compound	case	functional	remark	work function difference (coated minus uncoated) [eV]
bare Ir(111)	ordered monolayer of the carboxylic acid C11H5F17O2 (R-COOH → RCOO* + ½ H2, R = 1H,1H,2H,2H-perfluorodecyl), 2.24 molecules per nm², 1 per cell	r²SCAN+rVV10 on rev-vdW-DF2 geometries	this kind of calculation missed its lab check; such changes were mostly too negative	-1.04
bare (110) surface of RuO2	ordered monolayer of the alcohol C4H10O (R-OH → RO* + H*, R = butyl, H* on a surface anion), coverage 2.55 molecules nm⁻², 1 per surface cell	r²SCAN+rVV10 on rev-vdW-DF2 geometries	this kind of calculation missed its lab check; r2SCAN+rVV10's magnetism here may be an artefact; such changes were mostly too negative; without spin, though the layer may be magnetic	-0.88